Computed values

- gas-phase reaction Al(CH3)2I → Al(CH3)2 + I: rev-vdW-DF2//PBE0-D3(BJ) (remark: not checked against measurements) reaction enthalpy at 298 K 344.3 kJ/mol